{"formula": "YCo3B2", "sg": "P6/mmm, #191", "case": "at 20 GPa", "xc": "LAK", "electronic density of states near the Fermi level (within about 0.2 eV) [states/eV per atom]": 0.468}
{"formula": "Mg2CdZnS4", "sg": "Cm, #8", "xc": "r²SCAN", "mean S-site bond distance (CN = 4) [Å]": 2.448}
{"formula": "Ta2WTi2", "sg": "I4mm, #107", "xc": "GGA-PBEsol", "cell volume per atom [Å³/atom]": 16.6}
{"formula": "ε-Cu3Sn", "sg": "Pmmn, #59", "case": "-3.6% biaxial strain in the (010) plane", "xc": "HSE", "remark": "without LO-TO splitting", "highest phonon wavenumber at q = 0 (without LO–TO splitting) [cm⁻¹]": 227}
{"formula": "Sn5SSeTe3", "sg": "Cm, #8", "xc": "r²SCAN", "remark": "doubtful: the gap is so narrow that the bands may be inverted", "electron effective mass m* [m_e]": 0.13}
{"formula": "ZrIr2Zn", "sg": "Fm-3m", "case": "on the lattice of ZrCu2Zn", "xc": "HSEsol", "calculated band-gap energy [eV]": 0.00}
{"formula": "TaZrMo2P4", "sg": "Amm2", "xc": "PET-OMat-S (machine-learned potential)", "lowest zone-center optical phonon frequency (negative if imaginary) [cm⁻¹]": 119.5}
{"formula": "Na2ZnGeCl6", "sg": "R3, #146", "xc": "GGA-PBEsol", "electron effective mass m* [m_e]": 0.81}